GGA-PBEsol run on MgGe2O5 (space group Pbam, orthorhombic) finished: hole effective mass (harmonic mean over directions) = 2.525 m_0
BEEF-vdW run on YZr2Zn (space group P4mm), (110) surface, 9.3 Å film (remark: doubtful: it includes the strain energy of another functional's geometry) finished: γ_surf = 1.29 J/m2
r²SCAN run on FeCa2N2 (space group C2/m, monoclinic) (remark: not the ground state; doubtful: the run may have ended in a false, metastable or unconverged electronic or spin state) finished: a-axis lattice constant = 10.80 angstrom, unit-cell edge length b = 4.938 angstrom, c = 6.666 angstrom
r²SCAN+D3(BJ) run on Hg5CdO6 (space group P-1, triclinic) finished: average volume per atom = 15.5 Å3/atom